When CaI₄Sn (Pmma, #51) is calculated with HSE, the theoretical band gap is 1.78 eV.

We ran DD-RSH-CAM with spin-orbit coupling on AlCs₂NaP₂ (Ibam, #72) and found that its theoretical band gap is 2.68 eV.